DFT results

Q: What does mBEEF give for CaAuAs in P-6m2?
A: The formation energy is -1.02 eV per atom.

Task: estimate the PBEsol result for ScGaAlN3 in I4mm.
Answer: formation energy -1.14 eV per atom

Q: What does PBEsol give for BaPt2Au3 in Cmmm?
A: The formation energy is -0.49 eV per atom.

Task: estimate the r2SCAN result for TaTi2Al4 in I4/mmm.
Answer: formation energy -0.31 eV per atom

Task: estimate the PBEsol result for ordered In1.5Al0.5PN in Pmm2.
Answer: formation energy -0.15 eV per atom

Task: estimate the optB88-vdW result for NbOClBr2 in C2.
Answer: formation energy -2.01 eV per atom

Q: What does optB86b-vdW give for Y2Sc2GaN5 in Immm (remark: doubtful: it includes the strain energy of another functional's geometry)?
A: The formation energy is -1.56 eV per atom.

Task: estimate the HSE06 result for BeAu2Br4 in I-42m.
Answer: formation energy -0.51 eV per atom

Q: What does N12 give for BaVN3 in Cmcm?
A: The formation energy is -0.69 eV per atom.

Task: estimate the PBEsol+D3(BJ) result for Na4BaBi2 in R-3m.
Answer: formation energy -0.58 eV per atom

Task: estimate the SevenNet-l3i5 (machine-learned potential) result for ordered In0.2Ga0.8P0.6Sb0.4 in R3m.
Answer: formation energy -0.22 eV per atom

Task: estimate the PET-OMAD-S (machine-learned potential) result for Ge2PN3 in P2_1 (remark: doubtful: it relaxed to a cell whose proportions differ from the given one's by over 8%).
Answer: formation energy 0.22 eV per atom